Computed values

crystal; space group; case; theory; remark; result; experiment
Ni4CuSn; C2/m; -; LDA (VWN); -; density of states N(E) averaged over approximately E_F ± 0.2 eV 0.812 states/eV per atom; -
Ca6Zn2N; Fm-3m; -; GGA-PBEsol; doubtful; density of states N(E) averaged over approximately E_F ± 0.2 eV 0.881 states/eV per atom; -
Fe3Ir; P63/mmc; -; GGA-PBEsol; -; density of states N(E) averaged over approximately E_F ± 0.2 eV 1.192 states/eV per atom; -
Fe3Al; Fm-3m; -; MS-B86bl; -; "density of states N(E) averaged over approximately E_F ± 0.2 eV 1.055 states/eV per atom; Fermi velocity averaged over the Fermi surface 2.589 10⁵ m/s; spin polarization P close to the Fermi level -55.72 %; largest atomic spin magnetic moment 2.371 Bohr magnetons"; ordered moment 1.46 μB (D03, for Fe, 298 K, A site, neutron diffraction)
ε-Ag3Sn; Pmmn; +4.5% shear strain between [010] and [001]; GGA-PBEsol; -; "density of states N(E) averaged over approximately E_F ± 0.2 eV 0.276 states/eV per atom; E_strain 3.259 meV per atom; τ 1.269 GPa"; -
Ti2S3; R-3; +3% uniaxial strain along [11-20]; HSE06 hybrid DFT; -; "density of states N(E) averaged over approximately E_F ± 0.2 eV 0.374 states/eV per atom; E_strain 6.964 meV per atom; uniaxial stress (+ tensile, − compressive) 4.062 GPa"; -
ordered AgSbSe0.5S2.5; Cm; at 3 GPa; OFR2; doubtful: the average over energy may be far from the value at the Fermi level itself, and can even change the other way; density of states N(E) averaged over approximately E_F ± 0.2 eV 0.503 states/eV per atom; -
In3AlN3Sb; Pm; on the lattice of Ga3AlN3Sb; optPBE-vdW; -; density of states N(E) averaged over approximately E_F ± 0.2 eV 0.226 states/eV per atom; -
Sc3Pd4Zn2; C2/m; -; GGA-PBEsol; -; "density of states N(E) averaged over approximately E_F ± 0.2 eV 0.494 states/eV per atom; arithmetic mean of the Voigt and Reuss shear moduli 36.58 GPa; modulus of elasticity (Hill average) 99.60 GPa; Voigt-Reuss-Hill Poisson ratio ν_VRH 0.361; longitudinal wave velocity of the polycrystalline aggregate 4.654 km s⁻¹; transverse elastic wave velocity in the polycrystal 2.170 km s⁻¹"; -
RuMo4Ni; P3m1; at 5 GPa; GGA-PBEsol; -; density of states N(E) averaged over approximately E_F ± 0.2 eV 0.943 states/eV per atom; -
Rb2WClI2Br3; Fmm2; -; r2SCAN meta-GGA; -; density of states N(E) averaged over approximately E_F ± 0.2 eV 1.171 states/eV per atom; -
Mn4Pt2CuAg; C222; -; BEEF-vdW; -; "density of states N(E) averaged over approximately E_F ± 0.2 eV 0.439 states/eV per atom; spin polarization P close to the Fermi level -7.27 %; largest atomic spin magnetic moment 3.681 Bohr magnetons"; -